## Nb/Mo(110), single adatom at a close-packed step
r2SCAN+rVV10 results
remark: this method missed its lab check on barriers; the slab's magnetism may be an artefact
hopping barrier on the upper terrace: 0.473 eV
hopping barrier along the step's foot: 0.573 eV
barrier for descending the step by a hop, from its upper edge: 1.565 eV
Ehrlich-Schwoebel barrier by a hop (descent saddle less terrace saddle): 1.533 eV
barrier for descending the step by exchange, from its upper edge: 0.717 eV
Ehrlich-Schwoebel barrier by exchange (descent saddle less terrace saddle): 0.684 eV

## Ta diffusion along the Σ5 (001) twist grain boundary in fcc Rh
r²SCAN results
remark: this method missed its lab check
energy of the substitutional Ta above the most stable state of Ta there: 0.00 eV
energy of the pair of substitutional Ta and a vacancy on Rh sites above the most stable state of Ta there: 1.25 eV
energy of the Ta interstitial or interstitialcy above the most stable state of Ta there: 1.69 eV

## cubic ordered Mg0.25Zn0.75Se (No. 215), La on the Zn site, ordered alloy
DD-RSH-CAM results
distance from the La atom to its nearest neighbour, Se (charge +1): 2.83 Å
displacement of the La atom from the lattice site (charge +1): 0.04 Å

## hydroxylated α-Al2O3(0001), with 5.1 terminal OH and 5.1 bridging OH per nm², reaction O-H* + Si2Cl6 → O-Si(SiCl3)Cl2* + HCl (first ligand exchange; SiCl3 = trichlorosilyl), cell area 1.37 nm²
r2SCAN+rVV10 results
highest occupied level of the slab (before the step, relative to vacuum): -7.48 eV
lowest unoccupied level of the slab (before the step, relative to vacuum): -1.76 eV
change in the cell's outward dipole (at the transition state, from the surface before the step): -0.47 e Å
Hirshfeld charge of the reacting O atom (at the transition state): -0.22 e